DFT results

L10 PtNi; MACE-MPA-0 (machine-learned potential); structural energy difference relative to the P2 form -35.91 meV/atom